DFT results

crystal & symmetry & method & result & measured \\
\hline
Pt$_2$MnAl & I4/mmm, tetragonal & r2SCAN & mass per unit volume 13.51 g/cc; decomposition energy ΔE$_d$ (compound minus competing phases) 28 meV per atom; cohesive energy per atom 5.45 eV/atom; N(E$_F$) 0.26 per eV per atom & - \\
Gd$_2$MgIr$_2$ & P4/mbm, tetragonal & r2SCAN & mass per unit volume 11.17 g/cc; decomposition energy ΔE$_d$ (compound minus competing phases) 108 meV per atom; cohesive energy per atom 5.43 eV/atom; N(E$_F$) 0.47 per eV per atom & - \\
chalcopyrite silver aluminum ditelluride & - & r2SCAN+rVV10 & mass per unit volume 5.36 g/cc; decomposition energy ΔE$_d$ (compound minus competing phases) -32 meV per atom; cohesive energy per atom 3.38 eV/atom & - \\
CuAu-ordered GaAlAs2 & P-4m2 & r2SCAN+rVV10 & mass per unit volume 4.52 g/cc; decomposition energy ΔE$_d$ (compound minus competing phases) 4 meV per atom; cohesive energy per atom 3.74 eV/atom & - \\
CdInPS & I212121 & r2SCAN & mass per unit volume 4.69 g/cc; decomposition energy ΔE$_d$ (compound minus competing phases) 56 meV per atom; cohesive energy per atom 2.99 eV/atom & - \\
NaHoO$_2$ & C2/c, monoclinic & r2SCAN+rVV10 & mass per unit volume 6.93 g/cc; decomposition energy ΔE$_d$ (compound minus competing phases) -133 meV per atom & - \\
Ca$_2$Y$_3$Te$_6$ & C2/m, monoclinic & r2SCAN+rVV10 & mass per unit volume 5.17 g/cc; decomposition energy ΔE$_d$ (compound minus competing phases) 4 meV per atom; cohesive energy per atom 4.72 eV/atom; N(E$_F$) 0.27 per eV per atom & - \\
LiTbS$_2$ & R$\bar{3}$m, rhombohedral & r2SCAN+rVV10 & mass per unit volume 4.71 g/cc; decomposition energy ΔE$_d$ (compound minus competing phases) -35 meV per atom & - \\
AgPS3 & C2/m & r2SCAN+rVV10 & mass per unit volume 3.72 g/cc; decomposition energy ΔE$_d$ (compound minus competing phases) -1 meV per atom; cohesive energy per atom 3.43 eV/atom & - \\
CaPd$_2$Au$_3$ & P6/mmm, hexagonal & r2SCAN & mass per unit volume 11.95 g/cc; decomposition energy ΔE$_d$ (compound minus competing phases) 5 meV per atom; cohesive energy per atom 3.92 eV/atom; N(E$_F$) 0.26 per eV per atom & - \\
KScS2 & R-3m & r2SCAN+rVV10 & mass per unit volume 2.71 g/cc; decomposition energy ΔE$_d$ (compound minus competing phases) -102 meV per atom; cohesive energy per atom 4.88 eV/atom & - \\
Rb$_3$AlO$_3$ & C2/m, monoclinic & r2SCAN & mass per unit volume 4.04 g/cc; decomposition energy ΔE$_d$ (compound minus competing phases) -62 meV per atom; cohesive energy per atom 4.16 eV/atom & - \\
Fe$_8$Ni & I4/mmm, tetragonal & PBEsol & mass per unit volume 8.45 g/cc; decomposition energy ΔE$_d$ (compound minus competing phases) 71 meV per atom; N(E$_F$) 1.08 per eV per atom & - \\
CdI2-type GeI2 & P-3m1 & r2SCAN+rVV10 & mass per unit volume 5.09 g/cc; cohesive energy per atom 2.63 eV/atom & cohesive energy 2.31 eV per atom (heats of formation) \\
Be$_2$SeS & P$\bar{4}$m2, tetragonal & r2SCAN & mass per unit volume 3.40 g/cc; decomposition energy ΔE$_d$ (compound minus competing phases) 16 meV per atom; cohesive energy per atom 4.33 eV/atom & - \\
GeSi$_7$ & P$\bar{4}$3m, cubic & r2SCAN & mass per unit volume 2.73 g/cc; decomposition energy ΔE$_d$ (compound minus competing phases) 4 meV per atom; cohesive energy per atom 4.57 eV/atom & - \\